crystal; case; method; remark; result
N at the Σ3 (112)[1-10] symmetric tilt grain boundary of bcc Mo; one solute atom per 0.73 nm²; DFT-r2SCAN; not checked against measurements; free-surface segregation energy from an interstitial site in bulk Mo (negative if bound) (solute left where the cleavage finds it) -1.92 eV
otherwise clean Ge(001)-2×1, strained by −1.5% in its plane; "reaction PH2* → PH* + H* (decomposition of an adsorbed fragment; the group's H moves to a surface Ge atom that is two bonds from its site, and its P atom bonds to a surface Ge atom that is two bonds from its site) at the two atoms of one dimer (Ge-PH2 and Ge-H), 2.48 nm² cell"; rev-vdW-DF2//r2SCAN+rVV10; "r2SCAN+rVV10 missed its lab check on barriers; a state with two lone dangling bonds may have a lower, spin-polarized form; its electronic state is in doubt; the path was followed in a higher electronic state"; "activation barrier 1.30 eV; reverse barrier 0.60 eV"